SiOCH model surface of methylated a-SiO2 (2.8 Si-CH3/nm², 1.4 OH/nm²), reaction O-H* + Si(nPr)Cl3 → O-Si(nPr)Cl2* + HCl (Si(nPr)Cl3 = trichloro(propyl)silane), 1.45 nm² periodic slab, gas held at 10 Pa
functional: transition-state theory on rev-vdW-DF2//r2SCAN+rVV10
remark: not checked against measurements; one patch of a glass that a learned potential made; the slab may have a lower form
E_a,des of the gaseous product at 250 °C (Arrhenius): 0.19 eV
decadic logarithm of the rate constant for release of the gaseous product from the surface in s⁻¹ at 250 °C: 12.8

2H-moly disulfide in P6_3/mmc, vacancy-vacancy pair (V_S–V_Mo), 2H polytype, experimental lattice constants, charge state 0
functional: r²SCAN
Bader charge on a single S atom at 0.1 Å from the defect centre: -0.58 e
Mo Bader charge (mean of 2 atoms, 2.2 Å from defect centre): 1.24 e
S Bader charge (mean of 4 atoms, 3.1 Å from defect centre): -0.55 e
S Bader charge (mean of 4 atoms, 3.5 Å from defect centre): -0.63 e
S Bader charge (mean of 4 atoms, 4.0 Å from defect centre): -0.62 e
Bader charge on a single Mo atom at 4.2 Å from the defect centre: 1.34 e

perovskite SrTiO3 with 1 Y for Ti and 1 Ta for Ti in 4 formula units, lowest arrangement found, stress-free, space group P1, pseudocubic axes a ≤ b ≤ c
functional: PBEsol on r2SCAN+rVV10 geometries
remark: not checked against measurements
mean O Born charge Z* parallel to a: -2.86 e
average Z*_bb(O): -2.73 e
average dynamical effective charge of oxygen in the c direction: -2.74 e

ZrSiO4 in I41/amd, Zn on Zr's site
functional: r2SCAN with HSE06 band edges + a polaron self-interaction correction
remark: a charge may not be stable; such peaks were too low in GaN
luminescence band maximum for radiative capture of an electron by the defect with charge -1: 3.83 eV

osmium in P6_3/mmc, isolated [10-10] nanowire with a diameter of 0.48 nm, made, 6 atoms per unit cell, T = 300 K, transport along the wire axis
functional: r²SCAN
remark: not checked against measurements; magnetic here, unlike the bulk, perhaps spuriously
ballistic conductance: 2.52 G₀
area-normalized ballistic conductance: 1.10 ×10¹⁵ S/m²
Sharvin conductance per unit area relative to the bulk value: 0.980
ratio of electrical conductivity to that of the bulk for a common constant relaxation time: 0.667
majority-spin ballistic conductance fraction G_maj/(G_maj + G_min): 60 %

a-GaZnO (Ga:Zn = 1:2), Zn atom (bonded to 4 O; 3.06 Å from the defect) at interstitial H (charge -1; as a hydroxyl; nearest metals Ga at 2.3 Å, Ga at 2.5 Å, Ga at 2.6 Å, Zn at 3.1 Å and Zn at 3.1 Å)
functional: r²SCAN
remark: such values missed their lab check; a learned potential made the glass; metals trap two of the electrons, and in HSE06 such forms are almost never as stable as charge +1
⁶⁷Zn NMR quadrupolar coupling parameter C_Q: -12.4 MHz
electric field gradient asymmetry parameter: 0.80

AlH3(N(CH3)3) adsorbed on Al-terminated θ-CuAl2(001) precovered with 2.2 acac per nm², 1.83 nm² cell, acac: acetylacetonate
functional: RPBE//rev-vdW-DF2
remark: the same calculation in rev-vdW-DF2 missed its lab check on clean surfaces; the surface itself rearranges; the layer rearranges into a higher form than its reference, and a lower one may exist; the layer has a lower arrangement that the search missed
ΔE_ads (negative for stable adsorption): 0.49 eV

Ca1 Pd2 Si2 in I4/mmm, after r2SCAN structural relaxation
functional: r2SCAN+SOC + Boltzmann transport with a constant mean free path
remark: the same calculation in r2SCAN missed its lab check; a component's sign depends on the scattering that is assumed
initial slope dρ_H/dB of the ordinary Hall resistivity for B ∥ a at 295 K (negative if electron-like): 0.430 ×10⁻¹⁰ m³/C
initial slope dρ_H/dB of the ordinary Hall resistivity at 295 K for B ∥ c (negative if electron-like): 0.534 ×10⁻¹⁰ m³/C
ordinary Hall coefficient R_0 in the weak-field limit at 295 K, averaged over directions (negative for electron-like carriers): 0.465 ×10⁻¹⁰ m³/C

CHCHCHCC(a) → C2H2(a) + CHCC(a) at the Si-terminated NbSi2(10-12) surface
functional: optB88-vdW//rev-vdW-DF2
remark: not checked against measurements; the surface itself rearranges
ΔE_r (each adsorbed species calculated separately): 0.29 eV

clean Cu(111), reaction Hf(OtBu)4 → C16H35HfO4* + H* (by C-H scission; Hf(OtBu)4 = tetrakis(tert-butoxo)hafnium) at a full inhibitor layer of ethanol (bound by EtOH → C2H5O* + ½ H2; 4.7 per nm²), simulation cell cross-section 1.48 nm²
functional: optB88-vdW//r2SCAN+rVV10
remark: not checked against measurements; an unconfirmed saddle; the inhibitors move aside, over an unknown barrier
ΔE‡ relative to the separated reactants: 0.72 eV
reaction barrier from the adsorbed state: 1.96 eV
shift of the transition-state energy by the inhibitor, inhibited less uninhibited surface, each at its best site: 0.57 eV

α-AlF3(01-12), six-coordinated site, ligand transfer F* + Zn(CH3)2 → CH3* + ZnF(CH3), which hands CH3 to a top Al atom (originally bonded to 6 F), 1.92 nm^2 surface supercell
functional: ωB97M-V//r2SCAN+rVV10
remark: r2SCAN+rVV10 missed its lab check on barriers; a higher saddle may lie on the way; a lower path may exist; the barrier may be largely the molecule's release from another site; the saddle may be that of another motion
energy barrier from the adsorbed state: 2.09 eV
saddle-point energy relative to the separated reactants: 1.00 eV
E_TS − E_products(ads): 0.59 eV
overall barrier height with desorption, max(E_j − E_i) for state j after state i: 2.09 eV

CaNiGeH in P4/nmm, r2SCAN structure
functional: LAK + Boltzmann transport with a constant mean free path
remark: the same calculation in r2SCAN missed its lab check; so anisotropic that a polycrystal's value can lie far from the mean
Hall carrier density at 295 K from the absolute value of the average Hall coefficient: 1.91 ×10²² cm⁻³
ratio of Hall mobility to mean free path (in nm) at 295 K: 2.11 cm² V⁻¹ s⁻¹

LiCu2Si in Fm-3m
functional: LAK
remark: not checked against measurements
ρ₀λ figure of merit in the constant-mean-free-path approximation: 9.17 ×10⁻¹⁶ Ω m²

clean Co(0001), reaction EtOH → C2H5O* + H* (by C-H scission; EtOH = ethanol), 0.84 nm² periodic slab, gas held at 10 Pa
functional: transition-state theory on rev-vdW-DF2//r2SCAN+rVV10
remark: this method missed its lab check on sticking probabilities; assumes that the H is carried off
log10 of the net rate per site in s⁻¹ at 150 °C, for this reaction in the absence of competing ones: -1.5
log10 of the net rate per site in s⁻¹ at 250 °C, for this reaction in the absence of competing ones: -1.3
log10 of the net rate per site in s⁻¹ at 350 °C, for this reaction in the absence of competing ones: -1.1
log10 of the net rate per site in s⁻¹ at 450 °C, for this reaction in the absence of competing ones: -0.9

CuAl in C2/m, 0.2 at.% excess Al, cell with β = 125°
functional: PBEsol + transition-state theory with r2SCAN vibrations
remark: the same calculation in r2SCAN missed its lab check on diffusion in compounds; leaves out a mechanism that could be faster; a lower path may exist
Arrhenius activation energy of the c-axis mass-transport diffusion coefficient of complete formula units (not a tracer coefficient) at 300 °C: 1.75 eV
base-10 logarithm of the formula-unit diffusion coefficient for net, non-tracer transport parallel to c, in cm²/s, at 100 °C: -24.2
base-10 logarithm of the formula-unit diffusion coefficient for net, non-tracer transport parallel to c, in cm²/s, at 300 °C: -16.6
base-10 logarithm of the formula-unit diffusion coefficient for net, non-tracer transport parallel to c, in cm²/s, at 400 °C: -14.3

a-Si3N4 with 4.3 NH2/nm² and 4.3 NH/nm², reaction [C5H7O2]* + Ru(tmm)(CO)3 → [C5H7O2]Ru(tmm)(CO)2* + CO (Ru(tmm)(CO)3 = tricarbonyl(trimethylenemethane)ruthenium) at a full inhibitor layer of acetylacetone (enol) (bound by Hacac + NH2* → C5H7O2* + NH3; 3.4 per nm²), less one molecule per cell,, simulation cell cross-section 1.16 nm²
functional: rev-vdW-DF2//r2SCAN+rVV10
remark: not checked against measurements; an unconfirmed saddle; its edge-sharing tetrahedra may be unusually reactive; one patch of a glass that a learned potential made; the slab has a lower form
ΔE‡ relative to the separated reactants: 1.25 eV
reaction barrier from the adsorbed state: 1.84 eV